DFT results

CuCdVO4 (space group Cmcm), wavelength: 450 by HSE06 with independent particles -> electronic contribution to the relative permittivity from HSE06 bands at the independent-particle level 4.87
BiCdO$_{3}$ (space group #146), wavelength: 450 by HSE06 with independent particles -> electronic contribution to the relative permittivity from HSE06 bands at the independent-particle level 5.19
GeS$_{3}$ (space group #11), wavelength: 589 by HSE06 with independent particles -> electronic contribution to the relative permittivity from HSE06 bands at the independent-particle level 9.79